Task: estimate the DFT-r2SCAN result for CaMg2Al9 in R-3m.
Answer: elastic shear modulus 28.0 GPa, elastic modulus 73.8 GPa, Poisson's ratio ν 0.32, crystallographic density Dx 2.42 g/cc, bulk modulus of elasticity 67.6 GPa and universal elastic anisotropy index 0.15

Q: What does DFT-r2SCAN give for LaY2Au2 in P4/mbm?
A: The magnetic moment is 0.00 μ_B/atom.